Calculated properties

* Ni₄AlSi (C2/m): r²SCAN average Bader volume of Ni 12.6 Å³, average Bader volume of Al 5.2 Å³, average Bader volume of Si 10.0 Å³
* Na₂AgScCl₆ (R3): r2SCAN+rVV10 electron effective mass for density of states calculations 4.5 m0, effective density of states in the conduction band at room temperature 2.4e+20 per cm³, energy separation between the two lowest conduction bands 0.13 eV, m_h* 5.3 m0, m_dh* 11 m0, effective density of states for holes at room temperature 9.4e+20 per cm³
* BiC₃N₃H₆S₆ (P1̄): r2SCAN+rVV10 average Bi Bader charge 1.44 e, average C Bader charge 0.20 e, average N Bader charge -1.28 e, average H Bader charge 0.46 e, average S Bader charge -0.16 e
* BaAsS3 (P21/c): r2SCAN+rVV10 computed minimum vertical gap between the valence and conduction bands 2.66 eV
* WNi₂Ir (Pmmn): r²SCAN Ni–Ni nearest-neighbor distance 2.54 angstrom, NN Ni–Ir separation 2.56 angstrom, NN W–Ni separation 2.58 angstrom
* LiRaVF₆ (C2): r2SCAN+U shifted to the HSE06 gap direct absorption onset at α = 1 μm⁻¹ 7.22 eV, computed optical absorption onset relative to E_g 3.48 eV, direct absorption onset at α = 10 μm⁻¹ 7.65 eV, coefficient of direct absorption for 589 nm light 0.00 per μm, ideal solar cell efficiency η (thickness L = 0.5 μm, direct absorption) 0.1 %
* Mn₄Pd₅Zn (P4/mmm): r²SCAN average volume per atom 14.6 Å3/atom
* CsK₂Te₂ (P2₁/m): r2SCAN+rVV10 average Bader volume of Cs 47.5 Å³, average Bader volume of K 24.7 Å³, average Bader volume of Te 64.0 Å³